Simulation summary

Crystal & Symmetry & System & Method & Remark & Result & experimental value \\
\hline
Ag7 In1 S4 & No. 12 & - & GGA-PBEsol & - & directionally averaged hole effective mass (harmonic mean) 0.638 m_e & - \\
w-boron nitride & - & (11$\bar{2}$0) in-plane biaxial strain of -1.6% & vdW-DF-cx & - & directionally averaged hole effective mass (harmonic mean) 0.692 m_e; E$_{strain}$ 10.23 meV/atom; mean in-plane normal stress in the tension-positive convention -17.63 GPa & - \\
Li2 Mg1 O8 P2 Pb1 & No. 147 & cell parameters taken from Li$_{2}$BaMgP$_{2}$O$_{8}$ & GGA-PBE & doubtful & directionally averaged hole effective mass (harmonic mean) 4.553 m_e & - \\
ZnCdGe2O6 & R3 & - & GGA-PBEsol & - & directionally averaged hole effective mass (harmonic mean) 2.796 m_e & - \\
cubic BTO & No. 221 & uniaxial ε_[110] = +1%, ε$_{⊥}$ = 0 & GGA-PBEsol & doubtful & directionally averaged hole effective mass (harmonic mean) 1.128 m_e & - \\
titania & No. 225 & cell parameters taken from ZrO$_{2}$ & revPBE & - & directionally averaged hole effective mass (harmonic mean) 0.582 m_e & unstrained TiO2 (anatase, I41/amd): hole mass = 0.8 m_e (298 K) \\
BaSnO3 & I4/m & on the lattice of BaTiO3 & GGA-PBE & - & directionally averaged hole effective mass (harmonic mean) 3.108 m_e & - \\
Ge1 N2 Zr1 & No. 166 & - & optB88-vdW & doubtful: the gap is so narrow that the bands may be inverted & directionally averaged hole effective mass (harmonic mean) 0.269 m_e & - \\
KRbY2Cd2As4 & Cm & +1.5% biaxial strain in the (001) plane & GGA-PBEsol & - & directionally averaged hole effective mass (harmonic mean) 0.353 m_e; E$_{strain}$ 2.681 meV/atom; mean in-plane normal stress in the tension-positive convention 1.133 GPa & - \\
Ba2TiSnO6 & P4/mmm & - & optB88-vdW & - & directionally averaged hole effective mass (harmonic mean) 1.168 m_e & - \\
tetragonal SZO & No. 140 & - & GGA-PBE & doubtful & directionally averaged hole effective mass (harmonic mean) 2.545 m_e & - \\
Ge2 N8 Si3 Sn1 & No. 12 & - & GLLB-SC & - & directionally averaged hole effective mass (harmonic mean) 0.759 m_e & - \\
As2 Ge2 Te5 & No. 164 & (0001) in-plane biaxial strain of -1.6% & rSCAN & doubtful: the gap is so narrow that the bands may be inverted & directionally averaged hole effective mass (harmonic mean) 0.083 m_e & - \\
Ag1 Al1 S1 Se1 & No. 9 & (010) in-plane biaxial strain of -0.75% & PBEsol+D3(BJ) & - & directionally averaged hole effective mass (harmonic mean) 0.491 m_e & - \\
AlCl3 & C2/m & +1.2% biaxial strain in the (001) plane & DFT-LDA & - & directionally averaged hole effective mass (harmonic mean) 1.550 m_e & - \\
TaVO5 & Pm & at 15 GPa & GGA-PBE & - & directionally averaged hole effective mass (harmonic mean) 1.795 m_e & - \\